Computed values

crystal; symmetry; method; result
C7H12Cl3NO4; P-1; r2SCAN+rVV10; "n(N 2p) per atom summed over filled states 3.9; occupied N 2p band center relative to the valence band maximum -6.61 eV; n(Cl 3p) per atom summed over filled states 5.0; occupied Cl 3p band center relative to the valence band maximum -2.35 eV"
Ba2Bi2CuMgF14; C2/c; r2SCAN+U; "n(Cu 3d) per atom summed over filled states 9.1; occupied Cu 3d band center relative to the valence band maximum -2.75 eV; n(F 2p) per atom summed over filled states 5.7; occupied F 2p band center relative to the valence band maximum -2.58 eV"
K2NiO10P2W; P41212; r2SCAN+U; "n(P 3p) per atom summed over filled states 1.0; occupied P 3p band center relative to the valence band maximum -5.08 eV; n(O 2p) per atom summed over filled states 5.0; occupied O 2p band center relative to the valence band maximum -2.86 eV"
In6PoO12; R-3; r2SCAN meta-GGA; "n(O 2p) per atom summed over filled states 4.9; occupied O 2p band center relative to the valence band maximum -1.84 eV"
TmCoIn5; P4/mmm; r2SCAN meta-GGA; "n(Tm 5d) per atom summed over filled states 2.4; centre of gravity of the occupied Tm 5d states with respect to the Fermi energy -2.57 eV; n(Co 3d) per atom summed over filled states 8.0; centre of gravity of the occupied Co 3d states with respect to the Fermi energy -1.37 eV; n(In 5s) per atom summed over filled states 1.1; centre of gravity of the occupied In 5s states with respect to the Fermi energy -5.95 eV"
Au4GeLa2Zn3; P-4m2; r2SCAN meta-GGA; "n(La 5d) per atom summed over filled states 2.3; centre of gravity of the occupied La 5d states with respect to the Fermi energy -2.53 eV; n(La 4f) per atom summed over filled states 0.2; centre of gravity of the occupied La 4f states with respect to the Fermi energy -1.91 eV; n(Au 5d) per atom summed over filled states 9.7; centre of gravity of the occupied Au 5d states with respect to the Fermi energy -5.05 eV"
C24H24BN; I-42m; r2SCAN+rVV10; "n(C 2p) per atom summed over filled states 2.9; occupied C 2p band center relative to the valence band maximum -3.99 eV; n(H 1s) per atom summed over filled states 0.7; occupied H 1s band center relative to the valence band maximum -5.73 eV; n(B 2p) per atom summed over filled states 2.1; occupied B 2p band center relative to the valence band maximum -2.37 eV"
CaAg2Au4Al; R-3m; r2SCAN meta-GGA; "n(Ag 4d) per atom summed over filled states 9.9; centre of gravity of the occupied Ag 4d states with respect to the Fermi energy -4.76 eV; n(Au 5d) per atom summed over filled states 9.7; centre of gravity of the occupied Au 5d states with respect to the Fermi energy -4.76 eV; n(Al 3p) per atom summed over filled states 2.6; centre of gravity of the occupied Al 3p states with respect to the Fermi energy -4.01 eV"
Al3AuLa; I4mm; r2SCAN meta-GGA; "n(Al 3p) per atom summed over filled states 2.2; centre of gravity of the occupied Al 3p states with respect to the Fermi energy -3.07 eV"
C10H14O4; C2; r2SCAN+rVV10; "n(C 2p) per atom summed over filled states 2.7; occupied C 2p band center relative to the valence band maximum -4.45 eV; n(H 1s) per atom summed over filled states 0.7; occupied H 1s band center relative to the valence band maximum -4.61 eV; n(O 2p) per atom summed over filled states 4.4; occupied O 2p band center relative to the valence band maximum -3.05 eV"
double perovskite Ba2CaO6Te; -; r2SCAN meta-GGA; "n(Ba 5p) per atom summed over filled states 5.9; occupied Ba 5p band center relative to the valence band maximum -10.65 eV; n(Te 5s) per atom summed over filled states 0.6; occupied Te 5s band center relative to the valence band maximum -8.61 eV; n(Te 5p) per atom summed over filled states 1.2; occupied Te 5p band center relative to the valence band maximum -4.73 eV"
Au2Ga2MgY; P-3m1; r2SCAN meta-GGA; "n(Ga 4p) per atom summed over filled states 2.8; centre of gravity of the occupied Ga 4p states with respect to the Fermi energy -3.01 eV"
C8H8INO4S; P-1; r2SCAN+rVV10; "n(N 2p) per atom summed over filled states 3.9; occupied N 2p band center relative to the valence band maximum -4.72 eV; n(S 3p) per atom summed over filled states 1.6; occupied S 3p band center relative to the valence band maximum -7.17 eV; n(I 5p) per atom summed over filled states 4.9; occupied I 5p band center relative to the valence band maximum -1.22 eV"
Eu2Ti2O7; Fd-3m; r2SCAN meta-GGA; "n(Eu 5d) per atom summed over filled states 1.1; occupied Eu 5d band center relative to the valence band maximum -3.30 eV; n(Eu 4f) per atom summed over filled states 6.2; occupied Eu 4f band center relative to the valence band maximum -1.02 eV; n(Ti 3d) per atom summed over filled states 1.9; occupied Ti 3d band center relative to the valence band maximum -3.48 eV"
Br4Ga5La10; I4/mcm; r2SCAN+rVV10; "n(Ga 4p) per atom summed over filled states 2.2; centre of gravity of the occupied Ga 4p states with respect to the Fermi energy -1.27 eV; n(Br 4p) per atom summed over filled states 5.2; centre of gravity of the occupied Br 4p states with respect to the Fermi energy -5.62 eV"
BiRhSr; P21/c; r2SCAN+rVV10; "n(Rh 4d) per atom summed over filled states 8.7; centre of gravity of the occupied Rh 4d states with respect to the Fermi energy -2.06 eV; n(Bi 6s) per atom summed over filled states 1.7; centre of gravity of the occupied Bi 6s states with respect to the Fermi energy -11.37 eV; n(Bi 6p) per atom summed over filled states 3.8; centre of gravity of the occupied Bi 6p states with respect to the Fermi energy -3.09 eV"
Ga4Ge2RuY2; I4/mmm; r2SCAN meta-GGA; "n(Ga 4p) per atom summed over filled states 1.9; centre of gravity of the occupied Ga 4p states with respect to the Fermi energy -3.90 eV; n(Ge 4s) per atom summed over filled states 1.4; centre of gravity of the occupied Ge 4s states with respect to the Fermi energy -8.40 eV; n(Ge 4p) per atom summed over filled states 2.9; centre of gravity of the occupied Ge 4p states with respect to the Fermi energy -2.49 eV"
Co10GaB3; Fm-3m; r2SCAN meta-GGA; "n(B 2p) per atom summed over filled states 2.8; centre of gravity of the occupied B 2p states with respect to the Fermi energy -4.67 eV"
AlBaF6In; P3m1; r2SCAN meta-GGA; "n(Al 3p) per atom summed over filled states 0.5; occupied Al 3p band center relative to the valence band maximum -5.90 eV; n(F 2p) per atom summed over filled states 5.7; occupied F 2p band center relative to the valence band maximum -4.58 eV"
LuPtGe; Pnma; r2SCAN meta-GGA; "n(Lu 5d) per atom summed over filled states 2.1; centre of gravity of the occupied Lu 5d states with respect to the Fermi energy -3.28 eV; n(Lu 4f) per atom summed over filled states 14; centre of gravity of the occupied Lu 4f states with respect to the Fermi energy -5.09 eV; n(Pt 5d) per atom summed over filled states 8.9; centre of gravity of the occupied Pt 5d states with respect to the Fermi energy -3.98 eV"
EuNaO12P4; P21/c; r2SCAN meta-GGA; "n(Eu 5d) per atom summed over filled states 1.1; occupied Eu 5d band center relative to the valence band maximum -3.48 eV; n(Eu 4f) per atom summed over filled states 6.1; occupied Eu 4f band center relative to the valence band maximum -0.67 eV; n(P 3p) per atom summed over filled states 1.1; occupied P 3p band center relative to the valence band maximum -5.57 eV"
C3Nb4Sc2Zn3; C2/c; r2SCAN meta-GGA; "n(C 2p) per atom summed over filled states 3.2; centre of gravity of the occupied C 2p states with respect to the Fermi energy -3.91 eV"
CaCeSe4Tl2; P2/m; r2SCAN+rVV10; "n(Tl 6s) per atom summed over filled states 1.9; occupied Tl 6s band center relative to the valence band maximum -4.49 eV; n(Tl 6p) per atom summed over filled states 1.0; n(Ce 5d) per atom summed over filled states 2.1; n(Ce 4f) per atom summed over filled states 1.0; occupied Ce 4f band center relative to the valence band maximum -1.22 eV"
Pd6SnZr; P4/mmm; r2SCAN meta-GGA; "n(Zr 4d) per atom summed over filled states 2.7; centre of gravity of the occupied Zr 4d states with respect to the Fermi energy -3.37 eV; n(Pd 4d) per atom summed over filled states 9.3; centre of gravity of the occupied Pd 4d states with respect to the Fermi energy -3.24 eV; n(Sn 5s) per atom summed over filled states 1.4; centre of gravity of the occupied Sn 5s states with respect to the Fermi energy -7.83 eV"
Ag3Al5La2; Ibam; r2SCAN meta-GGA; "n(Al 3p) per atom summed over filled states 2.3; centre of gravity of the occupied Al 3p states with respect to the Fermi energy -2.57 eV"
La5SnSi2; I4/mcm; r2SCAN meta-GGA; "n(La 5d) per atom summed over filled states 2.2; centre of gravity of the occupied La 5d states with respect to the Fermi energy -1.50 eV; n(La 4f) per atom summed over filled states 0.1; centre of gravity of the occupied La 4f states with respect to the Fermi energy -1.24 eV; n(Sn 5s) per atom summed over filled states 1.3; centre of gravity of the occupied Sn 5s states with respect to the Fermi energy -7.11 eV"
MgRh6Zn; C2/m; r2SCAN meta-GGA; "n(Rh 4d) per atom summed over filled states 8.4; centre of gravity of the occupied Rh 4d states with respect to the Fermi energy -2.67 eV; n(Zn 3d) per atom summed over filled states 10; centre of gravity of the occupied Zn 3d states with respect to the Fermi energy -7.10 eV"
LiCaBiF6; P-31c; r2SCAN meta-GGA; "n(Bi 6s) per atom summed over filled states 1.9; occupied Bi 6s band center relative to the valence band maximum -6.97 eV; n(Bi 6p) per atom summed over filled states 0.9; occupied Bi 6p band center relative to the valence band maximum -3.88 eV; n(F 2p) per atom summed over filled states 5.7; occupied F 2p band center relative to the valence band maximum -2.50 eV"
HgO4Zn3; Pmn21; r2SCAN meta-GGA; "n(Hg 5d) per atom summed over filled states 9.9; occupied Hg 5d band center relative to the valence band maximum -5.44 eV; n(Zn 3d) per atom summed over filled states 9.9; occupied Zn 3d band center relative to the valence band maximum -4.62 eV; n(O 2p) per atom summed over filled states 5.3; occupied O 2p band center relative to the valence band maximum -3.00 eV"
MnO6SbV; Pbcn; r2SCAN+U; "n(Sb 5p) per atom summed over filled states 1.0; occupied Sb 5p band center relative to the valence band maximum -6.34 eV; n(O 2p) per atom summed over filled states 5.0; occupied O 2p band center relative to the valence band maximum -4.02 eV"
AlTh; Cmcm; r2SCAN meta-GGA; "n(Th 6d) per atom summed over filled states 2.9; centre of gravity of the occupied Th 6d states with respect to the Fermi energy -1.55 eV; n(Th 5f) per atom summed over filled states 0.3; centre of gravity of the occupied Th 5f states with respect to the Fermi energy -1.12 eV; n(Al 3p) per atom summed over filled states 2.1; centre of gravity of the occupied Al 3p states with respect to the Fermi energy -1.86 eV"
F6HgMgZn; P-31c; r2SCAN meta-GGA; "n(Hg 5d) per atom summed over filled states 9.9; occupied Hg 5d band center relative to the valence band maximum -3.58 eV; n(Zn 3d) per atom summed over filled states 10; occupied Zn 3d band center relative to the valence band maximum -2.90 eV; n(F 2p) per atom summed over filled states 5.8; occupied F 2p band center relative to the valence band maximum -2.63 eV"